First-principles data

rhombohedral RhOsSr₂O₆ [R-3] was studied in OFR2, where its net magnetic moment μ equals 0.29 Bohr magnetons per atom.

Within r²SCAN, orthorhombic IrFe₂ (001) [Cmcm] (6.0 Å film) (remark: not the ground state) is found to have a net magnetic moment μ of 2.12 Bohr magnetons per atom.

Within r²SCAN, the (110) surface of VMnRuZn [F-43m] (8.3 Å film) (remark: doubtful) is found to have a net magnetic moment μ of 0.63 Bohr magnetons per atom.

The (100) surface of Co5Ag3 [Imm2] (6.6 Å film) was studied in r²SCAN, where its net magnetic moment μ equals 1.22 Bohr magnetons per atom.

tetragonal Ni₄Pd₃Co [I4/mmm] was studied in PBEsol, where its net magnetic moment μ equals 0.71 Bohr magnetons per atom.

Within PBEsol, hexagonal Cu₂NiCo (11-20) [P-6m2] (4.9 Å film) is found to have a net magnetic moment μ of 0.52 Bohr magnetons per atom.

Within PBEsol, the (110) surface of Hf5VRu4 [P4/mmm] (6.8 Å film) (remark: doubtful) is found to have a net magnetic moment μ of 0.12 Bohr magnetons per atom.

rhombohedral ZnNi₂Co (10-10) [R-3m] (5.1 Å film) was studied in PBEsol, where its net magnetic moment μ equals 0.68 Bohr magnetons per atom.

tetragonal NiMnYGe₂ (100) [I-4m2] (6.0 Å film) was studied in PBEsol, where its net magnetic moment μ equals 0.63 Bohr magnetons per atom.

rhombohedral NiBi₂Ba₂Te₂O₁₂ [R-3] was studied in r²SCAN, where its net magnetic moment μ equals 0.11 Bohr magnetons per atom.

tetragonal AlFe₃Si₂ (110) [P4/mmm] (3.9 Å film) was studied in HSE06, where its net magnetic moment μ equals 1.30 Bohr magnetons per atom.

monoclinic Zn₃Ni₇ (010) [C2/m] (7.2 Å film) was studied in r²SCAN, where its net magnetic moment μ equals 0.30 Bohr magnetons per atom.